DFT results

crystal; system; method; ⟨d(Al–O)⟩ over 6 O neighbors of the defect Al [Å]; total spin moment m_spin [μ_B]
bixbyite In2O3; substitutional aluminum on the indium site, charge state +1, C2 symmetry; DFT (r2SCAN); 1.973; 1